Q: What does r²SCAN with a full core hole give for an O atom (neighbours Ga at 1.94 Å (which has 4 O), In at 2.13 Å (5 O), In at 2.17 Å (4 O), In at 2.24 Å (6 O)) in amorphous InGaZnO_x (In/Ga/Zn molar ratio 3/2/1) (non-defective cell, melt-quench realization 2, spectrum broadened by 1 eV, photon energies calibrated using the experimental ZnO peak) (remark: such values missed their lab check; a learned potential made the glass)?
A: The onset of the O K-edge absorption (where the cross-section reaches 0.25 Mb) is 532.31 eV, the centroid of the O K-edge absorption (over 528 to 548 eV) is 538.34 eV, the peak energy of the O K-edge absorption (1st of 3 peaks) is 533.7 eV, the peak energy of the O K-edge absorption (2nd of 3 peaks) is 537.5 eV and the peak energy of the O K-edge absorption (3rd of 3 peaks) is 544.8 eV.

Q: What does r²SCAN with a full core hole give for an O atom (neighbours Zn at 1.93 Å (which has 4 O), In at 2.07 Å (6 O), In at 2.10 Å (5 O)) in amorphous indium zinc oxide with an atomic In:Zn ratio of 5:1 (non-defective cell, melt-quench realization 6, spectrum broadened by 1 eV, photon energies calibrated using the experimental ZnO peak) (remark: such values missed their lab check; a learned potential made the glass)?
A: The onset of the O K-edge absorption (where the cross-section reaches 0.25 Mb) is 531.14 eV, the centroid of the O K-edge absorption (over 528 to 548 eV) is 538.47 eV, the peak energy of the O K-edge absorption (1st of 4 peaks) is 533.2 eV, the peak energy of the O K-edge absorption (2nd of 4 peaks) is 539.6 eV, the peak energy of the O K-edge absorption (3rd of 4 peaks) is 541.5 eV and the peak energy of the O K-edge absorption (4th of 4 peaks) is 545.1 eV.